rev-vdW-DF2//r²SCAN+rVV10 predicts that the reaction Si-H* + SiMe3(NMe2) → Si-SiMe3* + HNMe2 (SiMe3(NMe2) = (dimethylamino)trimethylsilane) on Si(100)-2×1:H, with a single H on every dimer atom (1.18 nm² cell) (remark: r2SCAN+rVV10 missed its lab check on barriers) has an activation barrier from the adsorbed state of 1.15 eV and a transition-state energy relative to the separated reactants of 0.70 eV.
HSE06-D3(BJ)//r²SCAN+rVV10 predicts that the reaction O-H* + Al(iBu)3 → O-Al(iBu)2* + isobutane (Al(iBu)3 = triisobutylaluminium) on methylated amorphous SiO2 with 2.8 × 10¹⁴ Si-CH3/cm² and 1.4 × 10¹⁴ OH/cm² (SiOCH model) (1.45 nm² cell) (remark: r2SCAN+rVV10 missed its lab check on barriers; crowded by its periodic images; one patch of a glass that a learned potential made; the slab may have a lower form) has an activation barrier from the adsorbed state of 0.29 eV.